Computed values

## NbO2F (space group P-1, #2)
r2SCAN results
heat of formation: -3.00 eV per atom

## Sr2FePuO6 (space group P21/c)
r2SCAN+U results
heat of formation: -2.90 eV per atom

## NiPt2 (space group I4/mmm, #139)
r2SCAN results
heat of formation: -0.12 eV per atom

## CaLaPTe (space group R3m, #160)
r2SCAN+rVV10 results
heat of formation: -1.82 eV per atom